crystal, system, method, remark, result
gaseous Ni(O2CH), name: (formato)nickel, G0W0@ωB97X-D3(BJ)//ωB97X-D3(BJ), not checked against measurements, "binding energy of occupied level 1 (counted from the highest, with levels of like energy grouped) 8.1 eV; binding energy of occupied level 2 (counted from the highest, with levels of like energy grouped) 8.7 eV; binding energy of occupied level 3 (counted from the highest, with levels of like energy grouped) 9.2 eV; binding energy of occupied level 4 (counted from the highest, with levels of like energy grouped) 9.4 eV; binding energy of occupied level 5 (counted from the highest, with levels of like energy grouped) 9.6 eV; binding energy of occupied level 6 (counted from the highest, with levels of like energy grouped) 9.6 eV"
amorphous HfO2 on monolayer WS2, Hf atom (bonded to 6 O at 2.06 to 2.36 Å; 2.1 Å from the defect's centre; 5.4 Å into the amorphous HfO2 from the interface) at an O vacancy (charge 0; 6.2 Å into the amorphous HfO2 from the interface) in a stack, PBEsol ΔSCF on HSE06+D3(BJ) geometries, atoms' shifts narrowly missed their lab check; one small model of the interface; the frozen core made Hf's shifts 21% too large in test molecules, core-level Hf 4f binding-energy shift (relative to the same atom without the defect) -0.52 eV; initial-state part of the Hf 4f shift (relative to the same atom without the defect) -0.04 eV; final-state (screening) part of the Hf 4f shift (relative to the same atom without the defect) -0.48 eV
baddeleyite-type hafnia, "silicon substitutional on hafnium paired with a nitrogen interstitial defect, charge +2, spin 1/2, about C1 symmetry, nucleus: O with 1 Si at 1.64 Å and 2 Hf at 2.08 to 2.15 Å, 2.68 Å from the atom with the most spin", r²SCAN on HSE06 geometries, -, quadrupole coupling eQVzz/h of ¹⁷O -3.13 MHz; net spin on the atom (in its Voronoi cell) 0.014 electrons
isolated Mn adatom on Cu(110) under 3% biaxial compressive strain, -, transition-state theory on RPBE with r²SCAN+rVV10's prefactor, "not checked against measurements; only a scale, as the barrier is under 3 kT", rate per path of hopping in the easiest direction (400 °C) 1.7e+11 s⁻¹